We ran PBEsol on MgFe₂SiP [No. 107] and found that its volume per atom is 13 A^3/atom. When Ti₂VSi₃ [No. 38] is calculated with r2SCAN, the minimum optical phonon frequency ω_min at the Γ point (imaginary modes negative) is 157.8 1/cm. When PtNiAl2 [I-4m2] is calculated with RPA@r2SCAN, the formation energy from the elements is -0.8 eV per atom. When BiAlSe₃ [No. 160] is calculated with r2SCAN+D3(BJ) (remark: without LO-TO splitting), the maximum zone-center phonon frequency (no LO-TO splitting) is 323 1/cm. We ran PET-OMat-S (machine-learned potential) on V₂Nb₂CN₃ [No. 25] and found that its volume per atom is 10 A^3/atom. We ran SCAN+rVV10 on Nb₂Ru₆B [No. 225] and found that its volume per atom is 14 A^3/atom. We ran PET-MAD-S 1.6 (machine-learned potential) on Rb2NaInI4 [P2/m] and found that its Hill shear modulus is 6.84 GPa, its Hill Young's modulus EH is 17.46 GPa, its Poisson's ratio (Voigt–Reuss–Hill average) is 0.277, its polycrystalline longitudinal sound velocity is 2.383 km/s, its S-wave velocity of the polycrystalline material is 1.324 km/s and its Debye temperature from elastic constants is 124.9 K. When KRb₃Cl₄F₄ [No. 38] (sheared by +1.8% between the [001] and [100] axes) is calculated with HSE06 (remark: without LO-TO splitting), the maximum zone-center phonon frequency (no LO-TO splitting) is 484 1/cm. When rock-salt calcium telluride [No. 225] is calculated with GW (G0W0@PBE), the computed min. direct gap is 3.977 eV. We ran ωB97X on Cs₂K₂Mg₄Sb₃As [No. 107] and found that its computed bandgap energy is 5.1 eV. We ran vdW-DF3-opt2 on Pb₃SeTe₂ [No. 71] and found that its formation energy from the elements is -0.4 eV per atom. We ran r2SCAN on LaRu₂AsP [No. 107] and found that its intrinsic resistivity at 300 K is 56 μΩ-cm. We ran r2SCAN on KNaGa₂Si₂ [No. 99] (lattice fixed to that of KNaAl₂Si₂) and found that its average distance from each atom to its closest neighbor is 2.781 Å and its ⟨d⟩ from the Ga site to its 4 NNs is 2.581 Å. When InGaSb [P63/mmc] is calculated with rSCAN, the average DOS within approximately ±0.4 eV of the Fermi level is 0.356 states/eV per atom. When Zn3Al [C2/m] (-1% biaxial strain in the (010) plane) is calculated with HSE06 (remark: doubtful: the k-mesh, or the interpolation on it, may be too coarse), the volume per atom is 16 A^3/atom. When CdZn₃S₄ [No. 38] (biaxially strained by -1.6% in the (001) plane) is calculated with MS1, the E_strained − E_unstrained is 3.020 meV atom⁻¹ and the mean biaxial stress (tension positive) is -1.322 GPa. We ran PET-MAD-S 1.6 (machine-learned potential) on ZrCu4Al [F-43m] and found that its bulk modulus B is 126 GPa. We ran r2SCAN on Sc₃Ru₂Si [No. 123] and found that its volume per atom is 17 A^3/atom. When Sc₂SnAs [No. 166] is calculated with PBEsol, the C13 is 59.27 GPa, the C33 is 128.0 GPa, the C44 is 53.30 GPa, the direction-averaged ωp is 3.564 eV, the bulk resistivity × MFP, directional mean is 21.12 10⁻¹⁶ Ω m² and the bulk resistivity × MFP, basal plane is 17.62 10⁻¹⁶ Ω m². We ran MN12-SX on HfRuAl₂ [No. 216] and found that its computed bandgap energy is 0.5 eV. We ran r2SCAN on TaNb₂AsP₂ [No. 44] (remark: without LO-TO splitting) and found that its maximum zone-center phonon frequency (no LO-TO splitting) is 391 1/cm. We ran HSE06 on SbAs₃N₄O₄ [No. 1] and found that its volume per atom is 16 A^3/atom. When In₂Al₄P₃Sb₃ [No. 156] (-3% biaxial strain in (112̄0), no Poisson relaxation) is calculated with r2SCAN, the minimum optical phonon frequency ω_min at the Γ point (imaginary modes negative) is 21.85 1/cm. We ran SevenNet-0 (machine-learned potential) on WNbGe2Si2 [Cm] and found that its Hill shear modulus is 49.74 GPa, its Hill Young's modulus EH is 135.3 GPa, its Poisson's ratio (Voigt–Reuss–Hill average) is 0.360, its polycrystalline longitudinal sound velocity is 5.117 km/s, its S-wave velocity of the polycrystalline material is 2.391 km/s and its Debye temperature from elastic constants is 323.5 K.